Computed values

RbInTe in No. 63
functional: r2SCAN+rVV10
real relative permittivity (n² − k²) at 633 nm: 6.6
dielectric loss factor ε″ at 633 nm wavelength: 0.91

Sc3PdPtIn3 in No. 174
functional: r²SCAN
real relative permittivity (n² − k²) at 633 nm: -6.0
dielectric loss factor ε″ at 633 nm wavelength: 18

Yb3Co2H12 in P-3m1
functional: r²SCAN
real relative permittivity (n² − k²) at 633 nm: 3.4
dielectric loss factor ε″ at 633 nm wavelength: 1.0

PdAuBi in No. 63
functional: r²SCAN
real relative permittivity (n² − k²) at 633 nm: -8.4
dielectric loss factor ε″ at 633 nm wavelength: 31

In2Se in C2/m
functional: r2SCAN+rVV10
real relative permittivity (n² − k²) at 633 nm: 11
dielectric loss factor ε″ at 633 nm wavelength: 21

Ti3Fe2Sn3 in No. 189
functional: r²SCAN
real relative permittivity (n² − k²) at 633 nm: 0.20
dielectric loss factor ε″ at 633 nm wavelength: 21

Hf2Ir2Sn in P4/mbm
functional: r²SCAN
real relative permittivity (n² − k²) at 633 nm: -0.32
dielectric loss factor ε″ at 633 nm wavelength: 19

TaPd5Zn in No. 123
functional: r²SCAN
real relative permittivity (n² − k²) at 633 nm: 25
dielectric loss factor ε″ at 633 nm wavelength: 35

WFe2Pt in I-4m2
functional: r²SCAN
real relative permittivity (n² − k²) at 633 nm: 10
dielectric loss factor ε″ at 633 nm wavelength: 29

Ag2Zn3Al3 in No. 12
functional: r²SCAN
real relative permittivity (n² − k²) at 633 nm: -17
dielectric loss factor ε″ at 633 nm wavelength: 29

LaRhCuGaSn in No. 129
functional: r²SCAN
real relative permittivity (n² − k²) at 633 nm: -6.2
dielectric loss factor ε″ at 633 nm wavelength: 14

Ca3MgPt3 in No. 63
functional: r²SCAN
real relative permittivity (n² − k²) at 633 nm: -3.3
dielectric loss factor ε″ at 633 nm wavelength: 11

Sr2Pd6ZnSi in C2/m
functional: r²SCAN
real relative permittivity (n² − k²) at 633 nm: 1.3
dielectric loss factor ε″ at 633 nm wavelength: 19

Sc6RhAl2 in No. 189
functional: r²SCAN
real relative permittivity (n² − k²) at 633 nm: -1.8
dielectric loss factor ε″ at 633 nm wavelength: 13

SrCaPtAg in No. 216
functional: r²SCAN
real relative permittivity (n² − k²) at 633 nm: -6.9
dielectric loss factor ε″ at 633 nm wavelength: 16

La6RuGa2 in No. 189
functional: r²SCAN
real relative permittivity (n² − k²) at 633 nm: 0.17
dielectric loss factor ε″ at 633 nm wavelength: 24

La2YRh4Ga3 in P-4m2
functional: r²SCAN
real relative permittivity (n² − k²) at 633 nm: 6.1
dielectric loss factor ε″ at 633 nm wavelength: 20

WAlGe in No. 107
functional: r²SCAN
real relative permittivity (n² − k²) at 633 nm: 8.6
dielectric loss factor ε″ at 633 nm wavelength: 11

Ca2Ag2Al in No. 71
functional: r²SCAN
real relative permittivity (n² − k²) at 633 nm: -13
dielectric loss factor ε″ at 633 nm wavelength: 9.7

Sc4Ag3In2 in No. 12
functional: r²SCAN
real relative permittivity (n² − k²) at 633 nm: -0.30
dielectric loss factor ε″ at 633 nm wavelength: 18

Y2NiRh in No. 11
functional: r²SCAN
real relative permittivity (n² − k²) at 633 nm: -3.6
dielectric loss factor ε″ at 633 nm wavelength: 26

Ti2AgC in No. 166
functional: r²SCAN
real relative permittivity (n² − k²) at 633 nm: -1.7
dielectric loss factor ε″ at 633 nm wavelength: 8.4

Mg3PtSn in No. 12
functional: r²SCAN
real relative permittivity (n² − k²) at 633 nm: -3.7
dielectric loss factor ε″ at 633 nm wavelength: 17

NiAu6Zn5 in No. 71
functional: r²SCAN
real relative permittivity (n² − k²) at 633 nm: -19
dielectric loss factor ε″ at 633 nm wavelength: 14